## ordered Hf0.5Zr0.5Cu3 (R-3, no. 148)
r2SCAN results
C_abs/V of a small sphere in water (400–700 nm): 13 μm²/μm³
C_abs/V of a small sphere in water (700–1350 nm): 5.3 μm²/μm³

## PdPt2Sn4 (C2/m)
r2SCAN results
C_abs/V of a small sphere in water (400–700 nm): 15 μm²/μm³
C_abs/V of a small sphere in water (700–1350 nm): 4.3 μm²/μm³

## strontium palladium tin phosphide SrPd7Sn2P2 (C2/m, no. 12)
r2SCAN results
C_abs/V of a small sphere in water (400–700 nm): 22 μm²/μm³
C_abs/V of a small sphere in water (700–1350 nm): 7.2 μm²/μm³

## strontium iridium germanide SrIr2Ge2 (I4/mmm, no. 139)
r2SCAN results
C_abs/V of a small sphere in water (400–700 nm): 15 μm²/μm³
C_abs/V of a small sphere in water (700–1350 nm): 6.7 μm²/μm³

## tantalum copper germanide Ta4CuGe (I422, no. 97)
r2SCAN results
C_abs/V of a small sphere in water (400–700 nm): 12 μm²/μm³
C_abs/V of a small sphere in water (700–1350 nm): 4.8 μm²/μm³

## Ba-Mg-Zn compound BaMg3Zn2 (C2/m, no. 12)
r2SCAN results
C_abs/V of a small sphere in water (400–700 nm): 19 μm²/μm³
C_abs/V of a small sphere in water (700–1350 nm): 4.6 μm²/μm³

## La-Y-Pt compound LaYPt2 (Amm2, no. 38)
r2SCAN results
C_abs/V of a small sphere in water (400–700 nm): 14 μm²/μm³
C_abs/V of a small sphere in water (700–1350 nm): 10 μm²/μm³

## Ba-Pt-Au compound Ba3PtAu (Cmmm, no. 65)
r2SCAN results
C_abs/V of a small sphere in water (400–700 nm): 32 μm²/μm³
C_abs/V of a small sphere in water (700–1350 nm): 9.5 μm²/μm³

## Co2PdSe4 (Fd-3m)
r2SCAN results
C_abs/V of a small sphere in water (400–700 nm): 16 μm²/μm³
C_abs/V of a small sphere in water (700–1350 nm): 7.1 μm²/μm³

## Mg-Pd-Ga-Al compound MgPd4GaAl2 (R-3m, no. 166)
r2SCAN results
C_abs/V of a small sphere in water (400–700 nm): 36 μm²/μm³
C_abs/V of a small sphere in water (700–1350 nm): 1.2 μm²/μm³

## ordered Hf0.5Ti2.5Zn2 (P4/mmm, no. 123)
r2SCAN results
C_abs/V of a small sphere in water (400–700 nm): 17 μm²/μm³
C_abs/V of a small sphere in water (700–1350 nm): 4.6 μm²/μm³

## ScTiRh6 (P4/mmm)
r2SCAN results
C_abs/V of a small sphere in water (400–700 nm): 11 μm²/μm³
C_abs/V of a small sphere in water (700–1350 nm): 2.6 μm²/μm³